Calculations on Ta(OMe)5 adsorbed on α-cristobalite SiO2(101) with 4.9 single silanols per nm² (non-dissociative adsorption, θ = 0.61 nm⁻²) with ωB97M-V//r2SCAN+rVV10 (remark: the same calculation in r2SCAN+rVV10 missed its lab check; counts from the monomer, though the vapour can be largely dimers) yield an adsorption energy E_ads (negative = exothermic) of -1.41 eV.
With ωB97M-V//r2SCAN+rVV10, we obtain for AlMe3 adsorbed on β-Si3N4(0001) with 6.0 Cl and 6.0 NH per nm² (non-dissociative adsorption, θ = 0.67 nm⁻²) (remark: not checked against measurements; counts from the monomer, though the vapour can be largely dimers; at best metastable, as a reacted form is lower in r2SCAN+rVV10) an adsorption energy E_ads (negative = exothermic) of -0.42 eV.
Calculations on Al(CH3)2F adsorbed on Mo(321) with RPBE//rev-vdW-DF2 (remark: the same calculation in rev-vdW-DF2 missed its lab check) yield an E_ads (negative if bound) of -1.30 eV and a formation energy w.r.t. Al(s) + CH₄(g) + HF(g) + H₂(g) of -1.26 eV.
With r2SCAN+rVV10, we obtain for Mo(CO)₆(ads) on TiN(111) with NH termination, one NH on every next nitrogen lattice site (non-dissociative adsorption, θ = 1.08 nm⁻²) (remark: not checked against measurements; an idealized termination) an adsorption energy E_ads (negative = exothermic) of -0.45 eV.
With optB88-vdW//rev-vdW-DF2, we obtain for Ru(C2H5)Cp(CO)2 adsorbed on Ru(0001) (remark: the same calculation in rev-vdW-DF2 missed its lab check) an E_ads (negative if bound) of -2.64 eV and a formation energy w.r.t. Ru(s) + CH₄(g) + H₂O(g) + H₂(g) of 8.30 eV.
With RPA+rSE@PBEsol//r2SCAN+rVV10, we obtain for RuCp2 adsorbed on fluorinated α-Al2O3(0001), with 15.3 bridging F per nm² (non-dissociative adsorption, θ = 0.73 nm⁻²) (remark: not checked against measurements) an adsorption energy E_ads (negative = exothermic) of -0.36 eV.
Calculations on AlCl₃ adsorbate on a fluorinated m-HfO₂(1̄11) slab, 18.3 F atoms/nm² (non-dissociative adsorption, θ = 0.76 nm⁻²) with r2SCAN+rVV10 (remark: not checked against measurements; counts from the monomer, though the vapour can be largely dimers; the surface is metastable, as it has a lower form; a bond of the surface opens) yield an adsorption energy E_ads (negative = exothermic) of -1.54 eV.
With ωB97M-V//r2SCAN+rVV10, we obtain for HfCl4 adsorbed on fluorinated β-Ga2O3(010), with 2.9 terminal F and 8.7 bridging F per nm² (coverage 0.73 per nm², intact) (remark: not checked against measurements; the surface is metastable, as it has a lower form; at best metastable, as a reacted form is lower in r2SCAN+rVV10; a bond of the surface opens) an adsorption energy E_ads (negative = exothermic) of -2.26 eV.